r2SCAN gives Zn$_2$Ni$_3$Ge (P-3m1, no. 164) a Bader volume averaged over Ni sites of 11.7 Å3, a Bader volume averaged over Zn sites of 10.9 Å3 and a Bader volume averaged over Ge sites of 13.6 Å3.